First-principles data

| Formula | Space group | Case | Theory | Remark | Axial hyperfine parameter b of ⁹¹Zr (defined by A∥ = a + 2b) [MHz] |
|---|---|---|---|---|---|
| monoclinic ZrO2 | P21/c | Cd on Zr's site, charge -1, spin 1/2, about C1 symmetry, nucleus: Zr with 7 O at 1.99 to 2.32 Å, 4.71 Å from the atom with the most spin | HSE | this charge is never the stable one; the isotropic part lacks core polarization | -1.10 |